First-principles data

alpha-MgCl2 (R-3m), at 600 K / r2SCAN+rVV10 / median speed (heat carriers along the worst direction): 1.9 km/s / median lifetime (heat carriers along the worst direction): 7.6 ps